compound & system & functional & remark & energy cost of deforming the surface to its adsorbed geometry [eV] & adsorbate strain energy (distortion/interaction analysis) [eV] & adsorbate-surface interaction energy relative to the deformed fragments [eV] & nonlocal correlation contribution to the adsorption energy (dispersion) [eV] & ZPE change on adsorption [eV] & maximum harmonic frequency of the adsorbate [cm^-1] \\
\hline
MeSH adsorbed on α-cristobalite SiO2(101) with 2.4 OSiMe3 and 2.4 OH per nm² & coverage 0.61 per nm², intact & r²SCAN+rVV10 & distant slab atoms move, so it may depend on the cell's size; one of several forms of this termination & 0.16 & 0.00 & -0.67 & -0.29 & 0.05 & 3152 \\